DFT results

We ran r2SCAN+rVV10 on H2O* on bixbyite In2O3(111) fluorinated to 10.1 F per nm² (molecular adsorption, coverage 0.56 nm⁻²) (remark: one of several forms of this termination; a bond of the surface opens) and found that its minimum O-In distance between adsorbate O and surface In is 2.18 Å, its shortest H···F hydrogen-bond distance (adsorbate O-H donor) is 1.58 Å and its maximum change in O–H bond length upon adsorption is 0.042 Å. We ran r2SCAN+rVV10 on Si(OEt)4 adsorbed on bare InP(110) (coverage 0.68 per nm², intact) and found that its minimum O-In distance between adsorbate O and surface In is 2.40 Å, its maximum change in C–O bond length upon adsorption is 0.036 Å and its maximum change in Si–O bond length upon adsorption is 0.029 Å.